First-principles data

clean W(110), NH3 adsorbed on a full inhibitor layer of butanethiol (bound by BuSH → C4H9S* + ½ H2; 6.1 per nm²), 1.48 nm² surface unit cell by r²SCAN+rVV10 (remark: includes a rearrangement of the surface) -> dipole moment change per cell upon adsorption (positive end outward = positive) 0.00 e Å, adsorption-induced change in work function, ΔW 0.00 eV, ZPE correction to the adsorption energy 0.14 eV, harmonic adsorption entropy at 250 °C and 1 bar -158 J/(mol K)
amorphous SiO2 with 4.1 OH per nm², bis(ethylcyclopentadienyl)ruthenium adsorbed on a full inhibitor layer of phenylphosphonic acid (bound by PhPO3H2 + OH* → PC6H6O3* + H2O; 3.4 per nm²), 1.45 nm² cell, gas at 10 Pa by transition-state theory on optB88-vdW//r²SCAN+rVV10 (remark: not checked against measurements; one patch of a glass that a learned potential made; the slab has a lower form; with estimated vibrations) -> common logarithm of the fraction of sites occupied by the intact molecule at equilibrium at 250 °C, disregarding reactions -6.8
amorphous WO3 with 4.1 OH per nm² (a model of tungsten's native oxide), carrying the product of Ru(PhEt)(Et-chd) → Ru(PhEt)* + Et-chd, reaction Ru(PhEt)* + H2 → RuH(PhEt·H)*, 1.46 nm² surface unit cell by r²SCAN+rVV10 (remark: not checked against measurements; one patch of a glass that a learned potential made; the precursor's own reaction is doubtful) -> reaction energy with the products still adsorbed, referenced to the separated reactants 0.14 eV
amorphous HfO2 with 6.7 OH/nm², reaction O-H* + HfCp(OMe)3 → O-Hf(OMe)3* + CpH (HfCp(OMe)3 = (cyclopentadienyl)trimethoxohafnium) at a full inhibitor layer of aniline (bound by aniline + OH* → C6H6N* + H2O; 4.2 per nm²), less one molecule per cell,, 1.19 nm² surface unit cell by ωB97M-V//r²SCAN+rVV10 (remark: not checked against measurements; a higher saddle may lie on the way; one patch of a glass that a learned potential made; the top may be a constrained point on the way into the layer) -> TS energy relative to separated reactants -0.47 eV, activation energy from the adsorbed state 0.66 eV, inhibitor-induced shift in transition-state energy (inhibited minus uninhibited surface, each at its best site) 1.04 eV